r2SCAN ΔSCF on r2SCAN+rVV10 geometries run on bare hexagonal La2O3(0001), Cl atom (bonded to Hf, and to 2 La of the surface) of intact adsorbed HfCl4, coverage 0.83 per nm² (remark: not checked against measurements) finished: Cl 2p3/2 CLS in the initial-state approximation, relative to Cl bonded to Hf in isolated HfCl₄ molecules = -1.53 eV
r2SCAN ΔSCF on r2SCAN+rVV10 geometries run on hydroxylated α-Al2O3(0001), with 15.3 bridging OH per nm², Cl atom (bonded to W; accepting 2 H bonds from O; one of 3 alike) of intact adsorbed WOCl4, coverage 0.73 per nm² (remark: not checked against measurements; a bond of the surface opens) finished: Cl 2p3/2 CLS in the initial-state approximation, relative to Cl bonded to W in isolated WOCl₄ molecules = -1.71 eV